DFT results

## SnSiGe2 (P3m1), at 3 GPa
PBEsol+SOC results
DOS within ~0.2 eV of EF: 0.115 states/eV per atom